Computed values

According to DFT (PBEsol), anatase TiO2 with 1 Ca for Ti and 2 Ta for Ti in 8 formula units (lowest arrangement found, stress-free) (remark: the same calculation in r2SCAN+rVV10 missed its lab check; these methods wrongly put other TiO2 phases below rutile) has an energy difference ΔE relative to the rutile structure of -61.3 meV per formula unit.
According to r2SCAN+rVV10, the etch step F2(g) → F (on a further Si) + F (on its neighbour Si and a further Ge), with the surface's Si-Ge parted (the first reaction of F2 near the Si-Ge dimer bond of (*Ge)(*GeF)(*Si)SiF) on Si0.5Ge0.5(100)-(2×1), with one F on each dimer atom (at a site where one Si atom starts bonded to F at 1.59, Si at 2.36, Ge at 2.39, Ge at 2.47 Å, 1.22 nm² cell) (remark: one random arrangement of the alloy) has a F-F interatomic distance at the saddle point, a bond the reaction breaks of 1.45 Å and a lower bound on the imaginary frequency of the transition state of 134 cm⁻¹.